Computed values

RhIr$_2$Cr (#119)
functional: PBEsol
net moment: 0.28 μB per atom

Co$_2$NiSe$_4$ (#12), (010) surface, 5.3 Å thin film
functional: optPBE-vdW
net moment: 0.12 μB per atom

CoFe$_3$Mn (#44), (100) surface, 3.6 Å thin film
functional: r2SCAN
net moment: 2.85 μB per atom

CuC$_4$N$_2$H$_4$Cl$_2$ (#12), freestanding sheet, 3-layer stack
functional: LDA
net moment: 0.08 μB per atom

CrCo$_2$S$_4$ (#111)
functional: vdW-DF-C09
net moment: 0.00 μB per atom

Mn$_3$VTe$_8$ (#166)
functional: HSE06
net moment: 0.89 μB per atom

RhLiKF$_6$ (#149), (11$\bar{2}$0) surface, 7.8 Å thin film
functional: HISS
net moment: 0.11 μB per atom

Ga$_3$Co$_7$ (#12), (110) surface, 7.6 Å thin film
functional: optB86b-vdW
net moment: 0.85 μB per atom

VMg$_5$O$_6$ (#12)
functional: PBEsol
net moment: 0.25 μB per atom

CuAlNi$_6$ (#12)
functional: r²SCAN+rVV10
net moment: 0.37 μB per atom

Sc3RuCo2Sn3 (P-62m), (10-10) surface, 6.4 Å film
functional: vdW-DF2
net moment: 0.00 μB per atom

NiCo$_2$Ru$_2$Si$_{10}$, thin (110)-oriented layer, ~9 Å thick, indexed on the ordered crystal's axes, outermost Co replaced by V
functional: HSE12
net moment: 0.16 μB per atom

LaCoNiP2 (I-4m2), (100) surface, 5.7 Å film
functional: PBEsol
remark: doubtful
net moment: 0.00 μB per atom

Al$_4$MoTi, thin (001)-oriented layer, ~12 Å slab cut parallel to the {001} planes of the tetragonal parent structure
functional: MS1
net moment: 0.01 μB per atom

BiPu$_2$Sb (#123)
functional: HSEsol
net moment: 2.52 μB per atom

Pt$_2$CoW (#139), (100) surface, 7.5 Å thin film
functional: HSE06
net moment: 0.37 μB per atom

Cu$_2$CoSc$_3$ (#123), (101) surface, 9.0 Å thin film
functional: PBEsol
net moment: 0.02 μB per atom

NiCo$_2$Ir, thin (11$\bar{2}$0)-oriented layer, approximately 8 Å thick, with Pt on the outermost Co sites
functional: PBEsol
net moment: 0.86 μB per atom

Al$_5$Co$_6$Ta (#65), (010) surface, 6.1 Å thin film
functional: PBEsol
net moment: 0.00 μB per atom

Bi$_2$MnMgS$_4$Cl$_2$ (#12), (010) surface, 5.7 Å thin film
functional: PBEsol
remark: not the ground state
net moment: 0.43 μB per atom

L12-ordered Pt$_3$Cr, (311) surface, 5.8 Å thin film
functional: vdW-DF-cx
net moment: 0.73 μB per atom

Au$_2$Co$_4$Mn$_2$N (#139)
functional: LDA
net moment: 1.10 μB per atom

AmOCl (#129), (100) surface, 5.9 Å thin film
functional: PBEsol
net moment: 2.00 μB per atom

CuK$_2$O$_2$ (#139), (110) surface, 10.9 Å thin film
functional: LDA
net moment: 0.00 μB per atom

GaCoFe$_4$ (#123)
functional: HSE06
net moment: 2.19 μB per atom

ScCrAs2 (R-3m)
functional: mBEEF
net moment: 0.72 μB per atom

Co$_4$Fe$_2$CGe$_2$, thin (101)-oriented layer, roughly 12 Å in thickness, a {111} face of the cubic parent, outermost cobalt substituted with platinum
functional: PBEsol
net moment: 0.24 μB per atom

WCrN$_2$ (#160), (11$\bar{2}$0) surface, 8.5 Å thin film
functional: PBEsol
remark: not the ground state; doubtful
net moment: 0.15 μB per atom

Ni$_4$Pt$_3$Fe (#71), (010) surface, 3.7 Å thin film
functional: r2SCAN
net moment: 1.05 μB per atom

In3FeIr4O14 (R-3m)
functional: r2SCAN
net moment: 0.34 μB per atom

CoIr$_3$Ru$_3$ (#160), (11$\bar{2}$0) surface, 5.3 Å thin film
functional: r2SCAN
remark: doubtful
net moment: 0.22 μB per atom

Cu$_2$NiPd$_3$ (#123)
functional: rev-vdW-DF2+SOC
net moment: 0.22 μB per atom